An O atom (bonded to 2 In and 3 Zn; to 2 In and 2 Zn without the defect; 3.61 Å from the defect) at an O vacancy holding two H (charge 0; as two H on metals; the missing O was bonded to 1 In and 3 Zn; nearest metals Zn at 1.9 Å, Zn at 2.0 Å, In at 2.1 Å, Zn at 2.7 Å and Zn at 2.9 Å) in amorphous In-Zn oxide (In:Zn = 1:2) was studied in DFT (r2SCAN) (remark: not checked against measurements; a learned potential made the glass; with the core hole its sign may differ), where its initial-state O 1s binding-energy shift (relative to its element's mean in the defect-free film) equals 0.00 eV and its initial-state O 1s binding-energy shift (relative to the same atom without the defect) equals 0.46 eV.